DFT results

monoclinic HfSe$_3$ (space group P2$_1$/m), La$_\text{Hf}$ center, 1-in-8 replacement | rVV10 | substitution energy: -0.47 eV
orthorhombic Sn$_2$KI$_5$ (space group Fmmm), In$_\text{Sn}$ center, 1-in-8 replacement | AM05 | substitution energy: 0.55 eV
tetragonal AlPt$_3$ (space group P4/mbm), Ag$_\text{Pt}$ center (site 2 of 3), 1-in-24 replacement | PBEsol | substitution energy: 0.63 eV
2H-CuAlO2 (space group P63/mmc), Ti substituting for Al, 1 in 18 | r2SCAN (remark: doubtful: the run may have ended in a false, metastable or unconverged electronic or spin state) | substitution energy: 1.39 eV